Simulation summary

CH3OH* dissociation into CH2OH* + H* on the Mo(321) surface at an acac coverage of 1.8 nm⁻², 1.67 nm² cell, acac: acetylacetonate; harmonic transition-state theory on optB88-vdW//rev-vdW-DF2 (remark: the same calculation in rev-vdW-DF2 missed its lab check on clean surfaces' barriers; the layer has a lower arrangement that the search missed); log10 of the forward rate constant in s⁻¹ at 200 °C 5.4; log10 of the forward rate constant in s⁻¹ at 300 °C 6.6; log10 of the forward rate constant in s⁻¹ at 400 °C 7.5; log10 k_b (s⁻¹ per site, unit coverages) at 300 °C 2.3
elementary step CH3OH* → CH3O* + H* on CH2CHCH2-covered Rh(211) with 2.8 preadsorbed CH2CHCH2 per nm², simulation cell of 1.07 nm² in the surface plane; harmonic transition-state theory on rev-vdW-DF2 (remark: this method missed its lab check on clean surfaces' barriers); log10 of the forward rate constant in s⁻¹ at 200 °C 7.1; log10 of the forward rate constant in s⁻¹ at 300 °C 8.1; log10 of the forward rate constant in s⁻¹ at 400 °C 8.8; log10 k_b (s⁻¹ per site, unit coverages) at 300 °C 5.0
reaction Ru(C2H5)(Cp)* → Ru(C2H5)* + (Cp)* on Ru(10-11); harmonic transition-state theory on RPBE//rev-vdW-DF2 (remark: an adsorbate's ring lies on the surface, and has nearly left its metal; the barrier may be too low, as DFT didn't follow the whole path); log10 of the forward rate constant in s⁻¹ at 200 °C 12.4; log10 of the forward rate constant in s⁻¹ at 300 °C 12.4; log10 of the forward rate constant in s⁻¹ at 400 °C 12.4
the reaction MoH2* + H* → MoH* + H2* on Mo/Si-terminated tetragonal MoSi2(110); harmonic transition-state theory on rev-vdW-DF2 (remark: this method missed its lab check on barriers; the saddle has no imaginary mode on a rigid slab); lg(k_f/s⁻¹) at 200 °C, site-normalised, unit coverages 5.7; lg(k_f/s⁻¹) at 300 °C, site-normalised, unit coverages 6.8; lg(k_f/s⁻¹) at 400 °C, site-normalised, unit coverages 7.7; log10 k_b (s⁻¹ per site, unit coverages) at 300 °C 12.6
reaction Ni(iPr-dad)2* → Ni(iPr-dad)* + iPr-dad* on Al/Ni-terminated NiAl(110) precovered with 7.3 CH3 per nm², 1.64 nm² cell, iPr-dad: 1,4-diisopropyl-1,4-diazabutadiene; harmonic transition-state theory on rev-vdW-DF2 (remark: this method missed its lab check on clean surfaces' barriers; may be too fast, as any rise to the separated fragments isn't counted); log10 of the forward rate constant in s⁻¹ at 200 °C -8.8; log10 of the forward rate constant in s⁻¹ at 300 °C -5.0; log10 of the forward rate constant in s⁻¹ at 400 °C -2.3; log10 of the reactive sticking coefficient at 300 °C, neglecting site blocking by the layer -17.4
the reaction Ir(hfac)(CO)2* → Ir(hfac)(CO)* + CO* on Ir(211) precovered with 5.5 CH3 per nm², 1.82 nm² cell, hfac: hexafluoroacetylacetonate; harmonic transition-state theory on RPBE//rev-vdW-DF2 (remark: the saddle has no imaginary mode on a rigid slab; may be too fast, as any rise to the separated fragments isn't counted; the reactant is unbound in this method, so this means little); log10 of the forward rate constant in s⁻¹ at 200 °C 12.6; log10 of the forward rate constant in s⁻¹ at 300 °C 12.6; log10 of the forward rate constant in s⁻¹ at 400 °C 12.6
elementary step CH3C(C)CH3* → CH3C(C)CH2* + H* on D0₂₃-type ZrAl3(110) with Al termination; harmonic transition-state theory on RPBE//rev-vdW-DF2; log10 of the forward rate constant in s⁻¹ at 200 °C -0.7; log10 of the forward rate constant in s⁻¹ at 300 °C 1.6; log10 of the forward rate constant in s⁻¹ at 400 °C 3.3; log10 k_b (s⁻¹ per site, unit coverages) at 300 °C 4.0
dissociation step Al(N(CH3)2)F2_ads → Al(N(CH3)2)F_ads + F_ads at the Al-terminated (10-11) facet of Ni2Al3; harmonic transition-state theory on optB88-vdW//rev-vdW-DF2 (remark: the same calculation in rev-vdW-DF2 missed its lab check on barriers); log10 of the forward rate constant in s⁻¹ at 200 °C 7.2; log10 of the forward rate constant in s⁻¹ at 300 °C 8.3; log10 of the forward rate constant in s⁻¹ at 400 °C 9.0; log10 k_b (s⁻¹ per site, unit coverages) at 300 °C 11.2; log10 of the probability of reaction per surface impingement from the gas at 300 °C 0.0
CH2C(CH2)NCHCH* dissociation to CH2C(CH2)N* and C2H2* on the mixed Ni/Si termination of NiSi(010) (b < a < c setting); harmonic transition-state theory on optB88-vdW//rev-vdW-DF2 (remark: the same calculation in rev-vdW-DF2 missed its lab check on barriers); log10 of the forward rate constant in s⁻¹ at 200 °C 4.9; log10 of the forward rate constant in s⁻¹ at 300 °C 6.3; log10 of the forward rate constant in s⁻¹ at 400 °C 7.2; log10 k_b (s⁻¹ per site, unit coverages) at 300 °C 4.0
reaction iPr-amd* → CH3CH(CH3)NCCH3* + CH3CH(CH3)N* on Co/Si-terminated CoSi2(110), iPr-amd: N,N'-diisopropylacetamidinate; harmonic transition-state theory on rev-vdW-DF2 (remark: this method missed its lab check on barriers); log10 of the forward rate constant in s⁻¹ at 200 °C 5.8; log10 of the forward rate constant in s⁻¹ at 300 °C 7.0; log10 of the forward rate constant in s⁻¹ at 400 °C 7.8; log10 k_b (s⁻¹ per site, unit coverages) at 300 °C -3.4
Al(CH3)2Cl* → Al(CH3)2* + Cl* on an Al3Sc(111) slab (Al/Sc-terminated) with a preadsorbed Cp coverage of 3.0 nm⁻², simulation cell of 2.03 nm² in the surface plane; harmonic transition-state theory on r2SCAN+rVV10//rev-vdW-DF2 (remark: the same calculation in rev-vdW-DF2 missed its lab check on clean surfaces' barriers; the surface itself rearranges; the saddle has no imaginary mode on a rigid slab; may include a further rebuilding of the surface; may be too fast, as any rise to the separated fragments isn't counted); log10 of the forward rate constant in s⁻¹ at 200 °C 9.1; log10 of the forward rate constant in s⁻¹ at 300 °C 9.7; log10 of the forward rate constant in s⁻¹ at 400 °C 10.1
the reaction Cu(Cp)* + O* → Cu(cyclo[CCHCHCHCH])* + OH* on Cu(111); harmonic transition-state theory on rev-vdW-DF2 (remark: this method missed its lab check on barriers); lg(k_f/s⁻¹) at 200 °C, site-normalised, unit coverages 3.3; lg(k_f/s⁻¹) at 300 °C, site-normalised, unit coverages 4.9; lg(k_f/s⁻¹) at 400 °C, site-normalised, unit coverages 6.0
surface reaction CpAl(CH3CH(CH2)CH3)2(ads) → CpAl(CH3CH(CH2)CH3)(ads) + CH3CH(CH2)CH3(ads) on Al/Ru-terminated RuAl(110); harmonic transition-state theory on rev-vdW-DF2 (remark: this method missed its lab check on barriers; an adsorbate's ring lies on the surface, and has nearly left its metal; the barrier may be too low, as DFT didn't follow the whole path); log10 of the forward rate constant in s⁻¹ at 200 °C 6.3; log10 of the forward rate constant in s⁻¹ at 300 °C 7.5; log10 of the forward rate constant in s⁻¹ at 400 °C 8.4; log10 k_b (s⁻¹ per site, unit coverages) at 300 °C 5.6
Si3H8(a) + I(a) → SiH3SiH2SiH2(a) + HI(a) step on the Si termination of HfSi(210) (axis lengths b < c < a); harmonic transition-state theory on RPBE//rev-vdW-DF2 (remark: an adsorbate has partly split); lg(k_f/s⁻¹) at 200 °C, site-normalised, unit coverages 1.2; lg(k_f/s⁻¹) at 300 °C, site-normalised, unit coverages 3.2; lg(k_f/s⁻¹) at 400 °C, site-normalised, unit coverages 4.7; log10 k_b (s⁻¹ per site, unit coverages) at 300 °C 11.6
the reaction cyclo[CCHCHCHCHCH]* → CHCHCHCHCCH* on W(110); harmonic transition-state theory on rev-vdW-DF2 (remark: this method missed its lab check on barriers); log10 of the forward rate constant in s⁻¹ at 200 °C 6.3; log10 of the forward rate constant in s⁻¹ at 300 °C 7.5; log10 of the forward rate constant in s⁻¹ at 400 °C 8.3; log10 of the reverse rate coefficient in s⁻¹ at 300 °C -5.0
reaction SiH4* → SiH3* + H* on Ru/Si-terminated CsCl-type RuSi(110) with 3.1 PF3 per nm² preadsorbed, simulation cell of 0.97 nm² in the surface plane; harmonic transition-state theory on r2SCAN+rVV10//rev-vdW-DF2 (remark: the same calculation in rev-vdW-DF2 missed its lab check on clean surfaces' barriers); log10 of the forward rate constant in s⁻¹ at 200 °C 10.5; log10 of the forward rate constant in s⁻¹ at 300 °C 11.0; log10 of the forward rate constant in s⁻¹ at 400 °C 11.3; log10 k_b (s⁻¹ per site, unit coverages) at 300 °C 8.7; log10 of the reactive sticking coefficient at 300 °C, neglecting site blocking by the layer 0.0